Computed values

When NiTlSbCl$_{6}$ in P312, No. 149 is calculated with r2SCAN+U+rVV10, the electron band mass is 19.00 m_e.

We ran DFT (r2SCAN) on ZrNbIr6 in P4/mmm and found that its volume-normalised absorption cross-section of a small spherical particle in water over 400–700 nm is 6.5 μm²/μm³ and its volume-normalised absorption cross-section of a small spherical particle in water over 700–1350 nm is 4.3 μm²/μm³.

When ZrRb$_{2}$S$_{4}$ in Pbca, No. 61 is calculated with r2SCAN+rVV10 shifted to the HSE06 gap, the direct-transition absorption onset at α = 1 × 10⁴ cm⁻¹ is 2.85 eV, the calculated onset–gap separation (E$_{onset}$ − E$_{gap}$) is 0.01 eV, the direct-transition absorption onset at α = 10 × 10⁴ cm⁻¹ is 2.91 eV, the direct absorption coefficient at 589 nm is 0.00 per μm and the theoretical maximum power conversion efficiency of a 0.5 μm thick solar cell from direct absorption is 6.4 %.

We ran DFT (r2SCAN) on GaAu$_{6}$Hf$_{2}$ in C2/m, No. 12 and found that its mean atomic volume is 18.0 Å³/atom.

We ran r2SCAN+rVV10 on IrMgSr$_{2}$ in R3m, No. 160 and found that its ΔH$_{f}$ is -0.16 eV atom⁻¹.

We ran r2SCAN+rVV10 on Bi$_{12}$SnIr$_{4}$ in Im$\bar{3}$, No. 204 and found that its volume-normalised absorption cross-section of a small spherical particle in water over 400–700 nm is 10 μm²/μm³ and its volume-normalised absorption cross-section of a small spherical particle in water over 700–1350 nm is 3.0 μm²/μm³.

When Au$_{5}$Ag$_{2}$Mg$_{2}$ in P$\bar{1}$, No. 2 is calculated with DFT (r2SCAN), the mean imaginary part of the interband dielectric function from 800 to 2500 nm is 41.

When hexagonal barium titanium selenide is calculated with r2SCAN+rVV10, the interband ε$_{2}$ at 0.5 eV is 15, the interband ε$_{2}$ at 0.75 eV is 4.6, the interband ε$_{2}$ at 1 eV is 3.2, the interband ε$_{2}$ at 1.25 eV is 6.0, the interband ε$_{2}$ at 1.5 eV is 8.7 and the interband ε$_{2}$ at 2 eV is 7.3.

When ZrCe$_{2}$Ca$_{3}$N$_{6}$ in C2/m, No. 12 is calculated with DFT (r2SCAN), the electron band mass is 5.70 m_e.

When Cu$_{3}$La$_{3}$Sb$_{4}$ in I$\bar{4}$3d, No. 220 is calculated with DFT (r2SCAN), the calculated minimum vertical band gap in the presence of SOC is 0.35 eV.

We ran DFT (r2SCAN) on Ni$_{4}$La$_{2}$P$_{3}$ in I$\bar{4}$m2, No. 119 and found that its perceptual lightness L* is 74, its a* value is 0.00, its CIE b* is 5 and its chroma in the CIE L*a*b* colour space is 5.

We ran DFT (r2SCAN) on LiNdTi2O6 in Pmc21 and found that its Pugh ratio (K/G) is 1.97, its longitudinal wave speed c$_{L}$ is 6.87 km/s, its transverse sound velocity is 3.78 km/s, its average elastic wave velocity v$_{m}$ is 4.21 km/s, its Debye temperature θ$_{D}$ is 560 K and its κ$_{L}$,min is 1.6 W m-1 K-1.

We ran DFT (r2SCAN) on Na₂TbMoO₈P in Ibca, #73 and found that its principal component of the electric field gradient at the sodium site is -1.57 ×10²¹ V/m², its sodium electric field gradient (EFG) asymmetry parameter is 0.51, its magnitude of C$_{Q}$(Na) is 3.95 MHz, its Na NQR frequency ν$_{NQR}$ (highest line) is 2.06 MHz, its principal component of the electric field gradient at the molybdenum site is -5.24 ×10²¹ V/m² and its molybdenum electric field gradient (EFG) asymmetry parameter is 0.57.

When Hf3NbSn2C2 in P3m1 is calculated with DFT (r2SCAN), the DOS(E$_{F}$) (with SOC) is 0.45 per eV per atom.

When PbSeHBr in C2/m, No. 12 is calculated with r2SCAN+rVV10, the shortest H–Se bond length is 1.47 Å, the shortest Pb–Se bond length is 2.91 Å and the shortest Pb–Br bond length is 2.94 Å.

We ran DFT (r2SCAN) on Zn$_{4}$PdZr$_{5}$ in P4/mmm, No. 123 and found that its ħω_p is 2.49 eV, its Fermi-surface rms average of v$_{F}$ is 3.19 ×10⁵ m/s, its ρλ is 28.0 ×10⁻¹⁶ Ω m², its smallest principal plasma frequency is 1.63 eV, its largest principal plasma frequency is 2.82 eV and its product of bulk resistivity and mean free path (ρ$_{0λ}$) along the optimal axis is 22.6 ×10⁻¹⁶ Ω m².